Compound; Symmetry; System; Method; Remark; Result
gaseous RuCl3Br; -; name: bromotrichlororuthenium; G0W0@ωB97X-D3(BJ)//ωB97X-D3(BJ); "not checked against measurements; a ground state's spin is unsure"; "IE of occupied level 7, numbered from the top with degenerate levels merged 14.1 eV; IE of occupied level 8, numbered from the top with degenerate levels merged 14.3 eV; IE of occupied level 9, numbered from the top with degenerate levels merged 24.5 eV; IE of occupied level 10, numbered from the top with degenerate levels merged 25.4 eV"
defect complex of an oxygen vacancy and an added sulfur atom near the a-Al2O3/a-InGaZnO4 heterointerface; -; within non-crystalline Al2O3, 5.1 Å from interface no. 1; TASK; "one site in one model; the glass itself may hold the carrier; the passivant doesn't stay bonded at the defect; the defect moves or rebonds away from this site; includes a wider rearrangement of the stack; an unsure charge correction; the same calculation in HSE06 missed its lab check"; thermodynamic charge-state transition energy (+6/+4) measured from the valence band top of amorphous InGaZnO4 0.38 eV
amorphous In-Zn oxide (In:Zn = 1:2); -; "O atom (neighbours Zn at 2.02 Å (which has 4 O), In at 2.12 Å (5 O), Zn at 2.16 Å (5 O), In at 2.19 Å (4 O); 2.85 Å from the defect) at an O vacancy (charge 0; the missing O was bonded to 2 In and 1 Zn; nearest metals Zn at 1.6 Å, In at 1.7 Å, In at 1.8 Å, In at 3.3 Å and Zn at 3.6 Å)"; r²SCAN with half a core hole; "such values missed their lab check; a learned potential made the glass"; "defect-induced shift of the same atom's O K-edge onset -0.56 eV; shift in the center of gravity of the O K-edge absorption relative to the same atom without the defect -0.19 eV"
amorphous In-Ga oxide (In:Ga = 1:1); -; "O atom (bonded to 3 In and 1 Ga; 2.83 Å from the defect) at an O vacancy with one H 2.1 Å away (charge -1; as H on metal; the missing O was bonded to 3 Ga; the metals nearest to the vacant site are Ga at 1.7 Å, In at 1.7 Å, Ga at 2.7 Å, Ga at 3.3 Å and Ga at 3.4 Å)"; LAK on r²SCAN geometries; "such values missed their lab check; a learned potential made the glass; metals trap two of the electrons, and in HSE06 such forms are almost never as stable as charge +1; includes a lasting rearrangement of the glass"; ¹⁷O quadrupolar coupling constant C_Q -2.56 MHz
monoclinic hafnium dioxide; P21/c, no. 14; pair made of a C substitutional on O and a Mg substitutional on Hf, charge -1, spin 1/2, on the O site with 3 Hf at a mean 2.08 Å, about C1 symmetry, nucleus: O with 4 Hf at 2.11 to 2.28 Å, 2.54 Å from the atom with the most spin; HSE06; this charge is never the stable one; "smallest-magnitude principal value of the ¹⁷O hyperfine tensor -11.6 MHz; ¹⁷O A-tensor eigenvalue of intermediate magnitude -11.7 MHz; principal component of A(¹⁷O) with the largest absolute value -25.2 MHz; core-polarization contribution to the ¹⁷O isotropic hyperfine coupling constant 3.14 MHz"
rhombohedral Bi3SbTe6; R-3m, no. 166; interstitial As, alloy with an ordered atomic arrangement; DD-RSH-CAM; "a lower state may be missing; spin-orbit coupling matters here, and is left out; this method missed its lab check"; "ε(+1/+3) − Ev 0.31 eV; Ec − ε(+1/+3) 0.25 eV; ε(−1/+1) − Ev 0.34 eV; Ec − ε(−1/+1) 0.22 eV"
tetragonal Ta (tantalum metal); P42/mnm, no. 136; interstitial C, energetically preferred site, surrounded by 7 Ta, C chemical potential set by diamond; r²SCAN+rVV10 on rescaled r²SCAN geometries; the same calculation in r2SCAN missed its lab check on heats of solution; energy of solution ΔE_sol (ZPE not included) -0.87 eV
Si0.5Ge0.5(100) with OH bonded to each dimer's Si and H bonded to its Ge, alternating from side to side along the dimer row; -; "band of the Si-O stretch of OH bonded to Si (mixed with the bend of OH bonded to Si; motion of the slab's own bonds; 2 modes per cell) at the reacting site after the step O-H* + SiMe3(NMe2) → O-SiMe3* + HNMe2, cell area 1.2 nm²"; PBEsol; "one random arrangement of the alloy; the product may have lower forms"; average length of the stretching bonds 1.667 angstrom
amorphous organosilicate dielectric (SiCOH) with a CH2 bridge fraction of 0.25 (model composition Si32C16O48H32); -; reaction Si-C + H2S → Si-SH + H-C of one molecule with one Si-C bond, on average for 3 bonds taken as representative; PBE0-D3(BJ) on r²SCAN+rVV10 geometries; "the same calculation in r2SCAN+rVV10 missed its lab check on reaction energies; the glass is a bond-switching model"; energy of the product minus that of the free molecule plus the empty glass 0.48 eV
In-Ga-Zn oxide (amorphous, 3:1:1 metal atomic ratio); -; "In atom (bonded to 6 O; 3.80 Å from the defect) at interstitial H (charge -1; as a hydroxyl; nearest metals Zn at 2.5 Å, Ga at 2.7 Å, In at 2.7 Å, Zn at 2.7 Å and In at 2.9 Å)"; HSE06 on r²SCAN geometries; "such values missed their lab check, which had only other elements; a learned potential made the glass; it may ionize in a larger cell; metals trap two of the electrons, and in HSE06 such forms are almost never as stable as charge +1"; ¹¹⁵In NMR quadrupolar coupling parameter C_Q -316 MHz
F_O in amorphous Ga-Zn oxide (Ga:Zn = 1:2); -; O site, originally CN = 3 with r(O–Ga) = 1.86, 1.87 Å and r(O–Zn) = 2.00 Å; HSE06; "a learned potential made the glass; not checked against measurements; one site in one model"; Fermi level, counted upwards from the conduction band minimum, at which the ion takes two electrons and parts into a neutral O vacancy and a distant ion (charge +1) 0.17 eV
clean (110)-oriented GaAs surface; -; Ga atom (bonded to 3 C, and to As of the surface) of intact adsorbed GaEt3, adsorption density 0.74 nm⁻²; r²SCAN ΔSCF on r²SCAN+rVV10 geometries; "its lab check passed, but had no case like this; its calibration, in a metal, may not carry over; at best metastable, as a reacted form is lower"; Ga 2p3/2 core-level binding energy (CLBE, from the surface's pre-adsorption vacuum level, aligned to one measured peak) 1120.85 eV
tetragonal ordered In0.5Al0.5P; P-4m2, no. 115; Sb substitutional on Al; DD-RSH-CAM; -; luminescence band width at 300 K for capture of an electron by the defect with charge +2 0.32 eV
hydroxylated MgO(111), with 13.1 bridging OH per nm²; -; recoil ejection of Mg from the surface, kick along the outward normal to the Mg atom, which has 6 Mg-O bonds to the surface and lies 2.02 Å below the highest atom, 0.91 nm² cell at 0 K, one trajectory after a recoil of 22.13 eV; r²SCAN molecular dynamics; -; "site-projected magnetic moment of the Mg (atomic spheres) at 4.12 fs 0.00 μB; site-projected magnetic moment of the Mg (atomic spheres) at 8.49 fs 0.00 μB; site-projected magnetic moment of the Mg (atomic spheres) at 12.36 fs 0.00 μB; site-projected magnetic moment of the Mg (atomic spheres) at 17.23 fs 0.00 μB; site-projected magnetic moment of the Mg (atomic spheres) at 21.49 fs 0.00 μB; site-projected magnetic moment of the Mg (atomic spheres) at 27.23 fs 0.00 μB"
zircon-type ZrSiO4; -; F substitutional on O, spin magnetic moments of 0 and 1 μB in charge states +1 and 0, respectively; DD-r²SCAN; "one charge is never the lowest (negative U); such values missed their lab check"; free-to-bound emission linewidth at 0 K (hole capture in charge state 0) 0.59 eV
oxygen-vacancy–hydrogen complex near the interface of Al2O3-capped GaN(0001); -; Ga-face (0001) GaN/a-Al2O3 interface 1, 1.1 Å into the Al2O3; TASK; "one site in one model; a metastable level in HSE06; the passivant doesn't stay bonded at the defect; includes a wider rearrangement of the stack; the same calculation in HSE06 missed its lab check"; thermodynamic charge transition level ε(+3/+2) referenced to the GaN valence band maximum 1.72 eV